compound	symmetry	case	theory	remark	result
quartz (SiO₂)	P3₂21, #154	(S_O–Mg_Si) defect complex, charge +1, spin 1/2, about C1 symmetry, nucleus: O with 2 Si at 1.61 to 1.64 Å, 3.01 Å from the atom with the most spin	r2SCAN on HSE06 geometries	this charge is never the stable one; in a test radical the isotropic part was over 25% off the all-electron value	¹⁷O isotropic hyperfine coupling constant -15.5 MHz; uniaxial hyperfine constant b of the oxygen-17 nucleus (A∥ = a + 2b) -2.42 MHz
monoclinic HfO₂	-	(Ti_Hf–S_O) defect complex, charge -1, spin 1/2, on the O site with 3 Hf at a mean 2.08 Å, about C1 symmetry, nucleus: O with 1 Ti at 2.02 Å and 3 Hf at 2.10 to 2.20 Å, 2.02 Å from the atom with the most spin	DD-PBE0 on HSE06 geometries	-	¹⁷O isotropic hyperfine coupling constant 2.20 MHz; uniaxial hyperfine constant b of the oxygen-17 nucleus (A∥ = a + 2b) -2.68 MHz; atomic spin population (Voronoi partitioning) 0.024 electrons
beta-Ga2O3	C2/m	C on O's site, charge -1, spin 1/2, on the O site with 3 Ga at a mean 1.87 Å, about Cs symmetry, nucleus: O with 3 Ga at 1.84 to 1.96 Å, 2.99 Å from the atom with the most spin	r2SCAN on HSE06 geometries	in a test radical the isotropic part was over 25% off the all-electron value	¹⁷O isotropic hyperfine coupling constant -15.2 MHz; uniaxial hyperfine constant b of the oxygen-17 nucleus (A∥ = a + 2b) -4.73 MHz
θ-Al₂O₃	-	(Hᵢ–Si_Al) defect complex, charge +1, spin 1/2, on the Al site with 4 O at a mean 1.77 Å, about C1 symmetry, nucleus: O with 3 Al at 1.76 to 1.86 Å, 2.27 Å from the atom with the most spin	HSE	this charge is never the stable one	¹⁷O isotropic hyperfine coupling constant -28.1 MHz; uniaxial hyperfine constant b of the oxygen-17 nucleus (A∥ = a + 2b) -5.38 MHz; ¹⁷O quadrupole coupling constant 3.01 MHz; quadrupole asymmetry parameter 0.17; atomic spin population (Voronoi partitioning) 0.030 electrons; net s-electron spin within the atom's projector augmented-wave sphere 0.003 electrons
α-quartz GeO₂	-	(Y_Ge–Al_Ge) defect complex, charge -1, spin 1/2, about C1 symmetry, nucleus: O with 1 Al at 1.72 Å and 1 Ge at 1.72 Å, 2.63 Å from the atom with the most spin	DD-PBE0 on HSE06 geometries	-	¹⁷O isotropic hyperfine coupling constant -0.85 MHz; uniaxial hyperfine constant b of the oxygen-17 nucleus (A∥ = a + 2b) -5.65 MHz; ¹⁷O quadrupole coupling constant -6.35 MHz; atomic spin population (Voronoi partitioning) 0.028 electrons
hafnon (HfSiO₄)	-	(V_O–La_Hf) defect complex, charge -2, spin 1/2, about Cs symmetry, nucleus: O with 1 Si at 1.60 Å, 1 Hf at 2.06 Å and 1 La at 2.62 Å, 4.63 Å from the atom with the most spin	r2SCAN on HSE06 geometries	in a test radical the isotropic part was over 25% off the all-electron value	¹⁷O isotropic hyperfine coupling constant -6.59 MHz; uniaxial hyperfine constant b of the oxygen-17 nucleus (A∥ = a + 2b) -0.73 MHz
m-ZrO₂	-	(V_O–Sc_Zr) defect complex, charge +2, spin 1/2, on the O site with 3 Zr at a mean 2.09 Å, about C1 symmetry, nucleus: O with 1 Sc at 2.17 Å and 2 Zr at 2.22 to 2.36 Å, with the most spin	HSE	-	¹⁷O isotropic hyperfine coupling constant -44.3 MHz; uniaxial hyperfine constant b of the oxygen-17 nucleus (A∥ = a + 2b) -118 MHz; ¹⁷O quadrupole coupling constant -13.4 MHz; quadrupole asymmetry parameter 0.14; atomic spin population (Voronoi partitioning) 0.785 electrons; net s-electron spin within the atom's projector augmented-wave sphere 0.011 electrons
bixbyite Y₂O₃	-	(V_O–N_O) defect complex, charge +2, spin 1/2, about C1 symmetry, nucleus: O with 4 Y at 2.21 to 2.34 Å, 3.28 Å from the atom with the most spin	PBEsol on HSE06 geometries	-	¹⁷O isotropic hyperfine coupling constant -1.47 MHz; uniaxial hyperfine constant b of the oxygen-17 nucleus (A∥ = a + 2b) -2.76 MHz; ¹⁷O quadrupole coupling constant -0.91 MHz; atomic spin population (Voronoi partitioning) 0.017 electrons